compound & symmetry & system & theory & remark & result \\
\hline
Na$_4$Ag$_2$I$_5$Cl & C2/m & - & AM05 & - & reciprocal of the direction-averaged inverse hole effective mass 0.731 mₑ \\
ZrSb$_2$O$_6$F$_2$ & P$\bar{3}$m1 & - & SevenNet-0+D3(BJ) (machine-learned potential) & without LO-TO splitting & highest-frequency Γ mode without LO–TO splitting 893 cm⁻¹ \\
HfSnPtSe$_6$ & R3 & at 3 GPa & PET-OMat-S+D3(BJ) (machine-learned potential) & - & cell volume per atom 22.1 Å³ per atom \\
GdNiIn4Ge2 & R-3m & - & MACE-MPA-0 (machine-learned potential) & - & bulk modulus B 62 GPa \\